First-principles data

crystal, case, method, remark, "ΔEB(In 1s, initial state) with respect to the pristine-film In average [eV]", "ΔEB(In 1s, initial state) with respect to the same site in the defect-free cell [eV]"
amorphous InZnO_x (In/Zn = 2/1), "In atom (bonded to 6 O; 4.00 Å from the defect) at an O vacancy (charge +2; the missing O was bonded to 3 In and 1 Zn; nearest metals Zn at 2.0 Å, In at 2.4 Å, In at 2.5 Å, In at 2.6 Å and In at 3.3 Å)", r2SCAN, "not checked against measurements; a learned potential made the glass; without the cell's charged background, about 0.2 eV higher per unit of positive charge; with the core hole its sign may differ", 0.04, 0.19
In2O3 in the amorphous phase, "In atom (bonded to 5 O; 3.24 Å from the defect) at interstitial H (charge +1; as a hydroxyl; nearest metals In at 2.4 Å, In at 2.6 Å, In at 2.7 Å, In at 2.9 Å and In at 3.0 Å)", r2SCAN, "not checked against measurements; a learned potential made the glass; without the cell's charged background, about 0.2 eV higher per unit of positive charge; with the core hole its sign may differ", 0.27, 0.03